Simulation summary

According to r²SCAN+D3(BJ), In substituting for Nb in Sr2AlNbO6 [Fm-3m] (1 in 4) has a substitution energy of 9.08 eV.
At the r²SCAN+D4 level, a P dopant on a S site (site 2 of 4) in Cd8S4SeTe3 [Pm] (substituted fraction x = 1/8) shows a substitution energy of 2.14 eV.
According to PET-OMAD-S (machine-learned potential), P substituting for S (site 3 of 3) in Pb4S3Se [Cmmm] (1 in 12) has a substitution energy of 1.48 eV.
At the PBEsol level, a Sc dopant on an Ir site in L10 IrNb (substituted fraction x = 1/16) shows a substitution energy of 1.37 eV.
According to LDA, Hg substituting for In (site 3 of 8) in In8P3As5 [P3m1] (1 in 24) (remark: doubtful: it includes the strain energy of another functional's geometry) has a substitution energy of 1.13 eV.
At the rSCAN level, a Re dopant on a Hg site in zinc blende HgS (substituted fraction x = 1/16) (remark: doubtful: it includes the strain energy of another functional's geometry) shows a substitution energy of 1.66 eV.
At the PET-OMat-S (machine-learned potential) level, a substitutional Nb dopant in hcp Ag [P63/mmc] (substituted fraction x = 1/36) shows a substitution energy of 1.69 eV.
At the PET-OMat-S (machine-learned potential) level, a S dopant on a Cl site in FeNaCs2Cl6 [I4/mmm] (substituted fraction x = 1/18) shows a substitution energy of 2.42 eV.
At the r2SCAN level, a S dopant on a N site (site 2 of 2) in Cr4Nb4CN3 [Amm2] (substituted fraction x = 1/6) shows a substitution energy of 3.09 eV.
At the BLYP level, an Au dopant on a Cu site in Al2CuNiCo [P3m1] (substituted fraction x = 1/6) (remark: doubtful: it includes the strain energy of another functional's geometry) shows a substitution energy of -0.14 eV.
At the r2SCAN level, an Au dopant on an Al site in TiSi2-type Al2Ru (substituted fraction x = 1/16) shows a substitution energy of 2.31 eV.
At the HSE06 level, an As dopant on a Se site (site 2 of 3) in Cd8SSe3Te4 [P3m1] (substituted fraction x = 1/9) (remark: doubtful: it includes the strain energy of another functional's geometry) shows a substitution energy of 2.26 eV.
At the BLYP+D3(BJ) level, Li substituting for Sn in Ruddlesden-Popper Ba2SnO4 [I4/mmm] (1 in 5) (remark: doubtful: it includes the strain energy of another functional's geometry) shows a substitution energy of 3.87 eV.
According to HSE06, a Sn dopant on a Bi site in BiCuSr [P-6m2] (substituted fraction x = 1/8) has a substitution energy of 0.60 eV.
According to PBEsol, Sn substituting for Ga in In2GaAlAs4 [I-42m] (1 in 5) (remark: doubtful) has a substitution energy of 0.83 eV.
At the r2SCAN level, a Si dopant on a Ga site in GaNi2Co5 [Amm2] (substituted fraction x = 1/4) shows a substitution energy of -0.64 eV.
At the r²SCAN+rVV10 level, a Te dopant on a S site (site 2 of 5) in Sn3Ge2S5Se5 [P1] (substituted fraction x = 1/10) (remark: doubtful: it includes the strain energy of another functional's geometry) shows a substitution energy of 0.79 eV.
According to r2SCAN, a Ca dopant on a Zr site in m-ZrO2 (substituted fraction x = 1/8) has a substitution energy of 6.88 eV.
According to MS2, Mg substituting for Li in LiNbO2 [P63/mmc] (1 in 8) (remark: doubtful: it includes the strain energy of another functional's geometry) has a substitution energy of 1.59 eV.
At the PBEsol level, V substituting for Mo in TiMoAl4 [I-4m2] (1 in 4) shows a substitution energy of -0.11 eV.
According to HSE06, an In dopant on a Zn site (site 3 of 3) in Zn3Cd2Mg3O8 [Pm] (substituted fraction x = 1/6) (remark: doubtful: it includes the strain energy of another functional's geometry) has a substitution energy of 0.67 eV.
At the HSE06 level, a S dopant on a P site in Pd5La2P2 [P4/mmm] (substituted fraction x = 1/8) shows a substitution energy of 0.54 eV.
According to rev-vdW-DF2, a Zr dopant on a Ta site (next to 3 Mo and 11 Ta) in MoTa6 [R-3m] (substituted fraction x = 1/24) (remark: doubtful: it includes the strain energy of another functional's geometry) has a substitution energy of 0.43 eV.
At the optB88-vdW level, a Si dopant on a Tl site in TlAuS2 [P4/mbm] (substituted fraction x = 1/8) (remark: doubtful: it includes the strain energy of another functional's geometry) shows a substitution energy of 2.68 eV.